Calculated properties

We ran BEEF-vdW on InSnCu<sub>2</sub> [P-3m1] (ordering with P-3m1 symmetry, 25% of pairs unlike) (remark: doubtful: it includes the strain energy of another functional's geometry) and found that its energy relative to the P-3m1 order with 50% unlike pairs is 3.926 meV/atom. When InScN<sub>2</sub> [P3m1] is calculated with revM06 (remark: doubtful: it includes the strain energy of another functional's geometry), the energy relative to the P-3m1 order with 50% unlike pairs is 10.75 meV/atom.